With PET-OMAD-S (machine-learned potential), we obtain for hexagonal ScHf2B6 (P6/mmm, No. 191) a formation energy per atom of -1.0 eV per atom.
Calculations on monoclinic Sc4CN (P2/m, No. 10) with r²SCAN yield a formation energy per atom of -1.0 eV per atom.
Calculations on CaAuAs (P63mc) with mBEEF (remark: doubtful) yield a formation energy per atom of -1.0 eV per atom.
With SevenNet-l3i5 (machine-learned potential), we obtain for tetragonal CaPbO2S (P4mm, No. 99) a formation energy per atom of -1.5 eV per atom.
Calculations on TiCuGa2 (P4/mmm) with r²SCAN yield a formation energy per atom of -0.4 eV per atom.
Calculations on monoclinic HfNbSi4C6 (Cm, No. 8) with r²SCAN yield a formation energy per atom of -0.1 eV per atom.
Calculations on orthorhombic Ta2NbAsP2 (Amm2, No. 38) with HSE06 yield a formation energy per atom of -1.0 eV per atom.
Calculations on orthorhombic NbIr2 (Cmcm, No. 63) with r²SCAN yield a formation energy per atom of -0.5 eV per atom.